| crystal | space group | system | method | remark | result |
|---|---|---|---|---|---|
| Mo3Si | Pm-3n | N trapped at a vacancy of Mo | PBEsol on rescaled r²SCAN geometries | not checked against measurements | log₁₀ c_v for 50% N trapping at 100 °C (c_v in vacancies per host atom) -25.2; log₁₀ c_v for 50% N trapping at 400 °C (c_v in vacancies per host atom) -14.2; log₁₀ c_v for 50% N trapping at 800 °C (c_v in vacancies per host atom) -9.1 |
| (111) face of bare iridium | - | ordered monolayer of the carboxylic acid C3H6O2 (R-COOH → RCOO* + ½ H2, R = ethyl) | BEEF-vdW on rev-vdW-DF2 geometries | not checked against measurements; a thicker slab probably binds a little more strongly; a small difference, which magnifies errors | reaction energy per additional molecule as coverage goes from 3.93 to 4.49 nm⁻² (negative if favourable) -0.7 eV; reaction energy per additional molecule as coverage goes from 4.49 to 5.24 nm⁻² (negative if favourable) -0.2 eV |
| reaction H2* → 2 H* on Ni/Si-terminated NiSi(010) (axes b < a < c) | - | - | optB88-vdW//rev-vdW-DF2 | not checked against measurements | reaction energy with each species adsorbed separately -0.84 eV |
| amorphous In-Ga-Zn-O (In:Ga:Zn = 1:3:2) | - | metal atom (of those within 4 Å) whose 1s level changes most at an O vacancy (charge +2) | r2SCAN meta-GGA | such values missed their lab check, which had only other elements; a learned potential made the glass; some sites include a lasting rearrangement of the glass | mean absolute ¹¹⁵In NQCC (C_Q) for 6 sites occupied by In 209 MHz; ¹¹⁵In C_Q magnitude (min. of 6 In sites) 119 MHz; maximum magnitude of the ¹¹⁵In quadrupolar coupling constant C_Q over 6 In sites 379 MHz; 1σ dispersion in the magnitude of C_Q (e²qQ/h) for ¹¹⁵In over 6 indium sites 105 MHz |
| InAlP2 (P-4m2) with C on 6.25% of the P sites (1.4×10²¹ cm⁻³) | - | ordered alloy, periodic array of neutral dopants, at the undoped r2SCAN lattice, no spin-orbit coupling | r2SCAN meta-GGA | not checked against measurements | depth of the Fermi level below the VBM (pristine host, same hole density, compensating jellium) 0.293 eV |
| interstitial O near SiO2 on the (0001)/(000-1) faces of 4H-SiC, model 3 | - | 0.3 Å into the 4H-SiC from interface 1, the Si face, (0001), of 4H-SiC against SiO2, bonded to 2 Si at charge 0, bonded to 2 Si at charge -2 | TASK | one site in one model; the defect moves or rebonds away from this site; its depth differs with its charge; the same calculation in HSE06 missed its lab check | U_eff = E(q+1) + E(q−1) − 2E(q) at q = -1 -0.30 eV |
| antipolar orthorhombic (Pbca) Hf0.5Zr0.5O2 with Ba on 3.12% of the cation sites and compensating vacancies on 1.56% of the O sites | - | clamped to the polar phase's (111) plane at +1% biaxial strain, in its own lowest orientation, one quasi-random Zr16Hf15BaO63 cell | HSE06 on r²SCAN+rVV10 geometries | not checked against measurements | highest occupied level relative to that of the polar Pca2_1 film, aligned at the anions -0.07 eV; conduction band minimum relative to that of the polar Pca21 film (aligned at the anions) 0.01 eV |
| hydroxylated (0001) surface of α-Al2O3 with a bridging OH density of 15.3 nm⁻² | - | Si atom (in Cl4Si2; bonded to 3 Cl and Si) of the adsorbed product of the step O-H* + O-Si(SiCl3)Cl2* → (O)2Si(SiCl3)Cl* + HCl (earlier: Si2Cl6 binds at O-H and loses Cl as HCl; SiCl3 = trichlorosilyl), adsorption density 0.73 nm⁻² | r²SCAN ΔSCF on r²SCAN+rVV10 geometries | its lab check passed, but had no case like this; the product may have lower forms | Si 2p3/2 binding energy (referenced to the vacuum level of the adsorbate-free surface, calibrated to one measured line) 107.04 eV |
| zinc-blende InP | F-43m | P on In's site next to interstitial H, charge +1, C3v symmetry, local vibrational mode: the highest of 9 found about its light atoms, mainly a stretch of P-H | r2SCAN meta-GGA | further local modes may be missing | kinetic energy distribution (KED) fraction for the H atom in the defect 0.97; fraction of the mode's kinetic energy on a P atom 1.42 Å from the defect's H atom 0.03; tilt of the defect H atom's oscillation direction away from ⟨111⟩ 0 ° |
| Al(CH3)3I* → Al(CH3)3* + I* on θ-CuAl2(101) (Al/Cu-terminated) | - | - | RPBE//rev-vdW-DF2 | this method puts whole depositions too far uphill | reaction energy with each species adsorbed separately -0.20 eV |
| indium gallium zinc oxide | P2/m | Al_Ga–Li_Zn, no cation disorder, net spin moment per supercell 1 μB in charge state 0 and 0 μB in charge state -1 | HSE06 + one-dimensional multiphonon theory | the pair isn't bound at some charges; the carrier changes its orbital on the way; from an extrapolated curve; near or past the s-wave limit, so it only shows fast capture; such values missed their lab check badly, and real capture can be far faster | σ_p(T = 300 K) for direct multiphonon capture of a hole at a defect of charge -1 4.7e-14 cm²; σ_p(T = 150 K) for direct multiphonon capture of a hole at a defect of charge -1 6.1e-14 cm²; σ_p(T = 450 K) for direct multiphonon capture of a hole at a defect of charge -1 4.2e-14 cm²; direct multiphonon rate coefficient for hole capture at T = 300 K into the defect with initial charge q = -1 3.9e-07 cm³/s; E_a(σ_p) near 300 K, q = -1 before capture -0.01 eV |
| vapor-phase GeH2 insertion into a bond of NbF5 producing Nb(GeH2F)F4 | - | - | r²SCAN-D4//ωB97X-D3(BJ) | the same calculation in ωB97M-V missed its lab check on transition metals' reaction enthalpies; the bond is only partly broken in the product | Δ_rH(298 K) -98.9 kJ/mol |
| an extra In atom in amorphous La2O3 | - | mean over cells' lowest sites | PBEsol on r²SCAN geometries | not checked against measurements; a learned potential made the glass; this method may prefer other sites | (+1/+3) charge transition level above the VBM 1.28 eV |
| Al(CH3)3* dissociation into Al(CH3)2* and CH3* on F-precovered Rh(111) (9.9 F/nm²) | - | lateral cell area: 1.01 nm² | RPBE//rev-vdW-DF2 | only an estimate, as no saddle converged; a reactant or product has no intact minimum | energy of the activated complex relative to the reactant in the gas phase -2.36 eV; coverage-induced shift of the transition-state energy from its clean-surface value, both relative to the gas phase -1.51 eV |
| monoclinic zirconium oxide | P21/c | N_O–Nb_Zr, charge +1, spin 1/2, on the O site with 3 Zr at a mean 2.09 Å, about C1 symmetry, nucleus: O with 3 Zr at 2.19 to 2.28 Å and 1 Nb at 2.23 Å, 2.85 Å from the atom with the most spin | HSE06 hybrid DFT | this charge is never the stable one | smallest-magnitude principal value of the ¹⁷O hyperfine tensor -4.78 MHz; ¹⁷O A-tensor eigenvalue of intermediate magnitude -4.92 MHz; ¹⁷O A-tensor eigenvalue of largest magnitude -16.7 MHz; core contribution to the ¹⁷O Fermi contact term 2.99 MHz |
| gas-phase dissociative ionization e⁻ + Ge(MeCp)2 → Ge(MeCp)⁺ + MeCp + 2 e⁻ | - | - | PBE0-D3(BJ)//ωB97X-D3(BJ) | not checked against measurements | E_th (thermochemical, 0 K) 7.58 eV |
| low-cristobalite SiO2 (101) facet terminated by single silanols at 4.9/nm² | - | C atom (in C12H14O3Y; bonded to 3 C and Y; C-C 1.41 to 1.50 Å, C-Y 2.69 Å) of the adsorbed product of the step O-Y(MeCp)2* + O3 → O-Y(MeCp)(MeCpO3)* (earlier: Y(MeCp)3 binds at O-H and loses MeCp as MeCpH), adsorption density 0.61 nm⁻² | HSE06 ΔSCF on r²SCAN+rVV10 geometries | not checked against measurements; the product may have lower forms | core-level C 1s binding-energy shift (relative to C bonded to 3 C and Y in gaseous Y(MeCp)3) -0.15 eV |
| the gas-phase ion-pair formation e⁻ + GaF3(NHMe2) → GaF2(NHMe2)⁺ + F⁻ + e⁻ | - | - | CCSD(T)//ωB97X-D3(BJ) | not checked against measurements | E_th (thermochemical, 0 K) 9.23 eV |
| clean (110) surface of molybdenum | - | surface Mo atom (bonded to 10 Mo, and to W of the adsorbate; level with the adsorbate-free surface's top heavy atom) beside intact adsorbed W(NtBu)2(NMe2)2, adsorption density 0.65 nm⁻² | r²SCAN+rVV10 | partly dissociated, with a bond stretched by over 18%; at best metastable, as a reacted form is lower | minimum bond distance r_min(Mo–Mo) 2.63 angstrom; length of the longest molybdenum–molybdenum bond 3.24 angstrom; d(Mo–W_ads) 2.67 angstrom |
| pre-reaction complex of the gas-phase ligand exchange WHCl4 + AlH3 → WH2Cl3 + AlH2Cl | - | total electron spin 1/2 | ωB97X-D3(BJ) | - | entropy relative to the separated reactants at 298 K and 1 bar -162.8 J/(mol K); W···Al separation in the additional bonding contact between the reactants 2.79 angstrom; Mayer bond order (MBO) of the additional W–Al bond linking the reactants 0.41; H···Al separation in the additional bonding contact between the reactants 1.73 angstrom; Mayer bond order (MBO) of the additional H–Al bond linking the reactants 0.38; Hirshfeld group charge Q of the atoms originating from the first reactant -0.07 e |
| cubic boron nitride | - | S_N–V_B, charge -1, spin 1/2, about C3v symmetry, nucleus: S with 3 B at 1.84 Å, part of the defect and with the most spin | PBEsol on HSE06 geometries | the isotropic part lacks core polarization | ³³S Fermi contact hyperfine coupling 390 MHz; anisotropic ³³S hyperfine parameter b (A∥ = a + 2b) 30.2 MHz |
| alpha-beryllium monoxide | - | B_Be–V_Be, net charge -1 e | r2SCAN meta-GGA | such values missed their lab check | O 1s E_B(defective) − E_B(pristine) in the initial-state picture for an atom 1.0 Å from the defect centre -0.82 eV; O 1s E_B(defective) − E_B(pristine) in the initial-state picture for an atom 1.7 Å from the defect centre 0.27 eV; O 1s binding-energy shift from the defect-free crystal in the initial-state approximation (average of 2 atoms 2.3 Å from the defect center) -2.30 eV; O 1s binding-energy shift from the defect-free crystal in the initial-state approximation (average of 2 atoms 2.6 Å from the defect center) 0.47 eV; O 1s E_B(defective) − E_B(pristine) in the initial-state picture for an atom 3.0 Å from the defect centre -2.29 eV |
| 4H-carborundum | - | Be_Si–Ti_Si, on a hexagonal Si lattice site and a quasi-cubic Si lattice site, respectively, total spin moment 2 μB in the 0 charge state and 1 μB in the -1 charge state | HSE06 + one-dimensional multiphonon theory | the spin is unsure; the carrier changes its orbital on the way; from an extrapolated curve; near or past the s-wave limit, so it only shows fast capture; such values missed their lab check badly, and real capture can be far faster | σ_p(T = 300 K) for direct multiphonon capture of a hole at a defect of charge -1 5.8e-13 cm²; σ_p(T = 150 K) for direct multiphonon capture of a hole at a defect of charge -1 1.2e-12 cm²; σ_p(T = 450 K) for direct multiphonon capture of a hole at a defect of charge -1 3.8e-13 cm²; direct multiphonon rate coefficient for hole capture at T = 300 K into the defect with initial charge q = -1 5.3e-06 cm³/s; E_a(σ_p) near 300 K, q = -1 before capture -0.03 eV |
| monoclinic hafnium dioxide | P21/c | Sn_Hf–Y_Hf, spin-1 center in the +1 charge state, symmetry close to C1 | PBEsol on HSE06 geometries | - | net unpaired spin on all hafnium atoms combined -0.06 electrons; net unpaired spin on all oxygen atoms combined 2.06 electrons; net unpaired spin on all tin atoms combined 0.00 electrons; net unpaired spin on all yttrium atoms combined 0.01 electrons |
| product complex of the vapor-phase ligand redistribution TiHI3 + SiH4 → TiH2I2 + SiH3I | - | in the singlet electronic state | ωB97M-V//ωB97X-D3(BJ) | not checked against measurements | enthalpy relative to the separated reactants at 298 K 58.1 kJ/mol |
| indium gallium oxide (amorphous, 1 In per 2 Ga) | - | O atom (bonded to 3 Ga at 1.85 to 1.88 Å), undefected host, quenched structure no. 8 | LAK on r²SCAN geometries | such values missed their lab check; a learned potential made the glass | ¹⁷O quadrupole coupling constant (C_Q) 6.29 MHz |
| SiH2Cl adsorbed on Si-terminated tetragonal MoSi2(112) precovered with 3.6 (Cp) per nm² | - | lateral cell area: 1.65 nm² | rev-vdW-DF2 | this method missed its lab check on clean surfaces; the search may have missed a lower arrangement of the layer | formation energy taking SiH4(g), HCl(g) and H2(g) as reference states -0.81 eV |
| indium gallium oxide (amorphous, 1 In per 1 Ga) | - | O atom (bonded to 3 In and 1 Ga; 3.17 Å from the defect) at interstitial H (charge -1; as H on metal; nearest metals In at 1.8 Å, In at 2.1 Å, Ga at 2.7 Å, In at 3.2 Å and Ga at 3.4 Å) | r2SCAN meta-GGA | such values missed their lab check; a learned potential made the glass; usually not the lowest form at this charge; includes a lasting rearrangement of the glass | ¹⁷O quadrupole coupling constant (C_Q) 2.42 MHz; EFG asymmetry parameter η 0.66 |
| TiN(111)–orthorhombic Hf0.5Zr0.5O2–TiN(111) sandwich structure with its oxygen content raised by 5.6 atoms/nm² | - | N atom (bonded to 3 Ti at 2.07 to 2.24 Å and 2 Hf at 2.09 to 2.23 Å; 0.0 Å from the defect's centre; 1.5 Å outside the electrode's outer plane that the polarization points towards) at an O vacancy (1.5 Å outside the electrode's outer plane that the polarization points towards) in a stack | LAK ΔSCF on r²SCAN geometries | atoms' shifts narrowly missed their lab check; one small model of the interface; the oxide has a head-to-head domain wall; includes a wider rearrangement of the stack; atoms move off their sites | N 1s binding energy shift with respect to the same atom without the defect -0.36 eV |
| free-standing (11-20) film of hexagonal La2O3, space group P-3m1, 8 cation layers thick | - | indexing cell 3.9 Å × 3.9 Å × 6.1 Å, HF uptake of 2 per 41 Å² per side | HSE06 on r²SCAN+rVV10 geometries | not checked against measurements; sensitive to the arrangement of H; the k-mesh can miss a band edge | electron affinity E_vac − E_C (bulk E_C, avg. of both faces) 0.42 eV |
| MgZn3Se4 | P-43m | interstitial Pt, an ordered alloy | DD-RSH-CAM | a lower state may be missing; this method missed its lab check | q_max (stable charge states) 2 e; lower limit of the stable charge states 0.00 e |
| iridium monosilicide | Pnma | P_i, competing low-energy geometry, P_Si plus the kicked-out Si in an off-lattice position, P coordination: 6 Ir + 2 Si, d(P–nearest ideal Si site) = 0.06 Å | r2SCAN meta-GGA | - | P vibrational energy ħω (lowest of three modes, frozen host lattice) 36 meV; energy quantum of the second-highest of the three localised phosphorus vibrations with the host held fixed 44 meV; vibrational quantum hν of P in a rigid host (stiffest of three modes) 46 meV |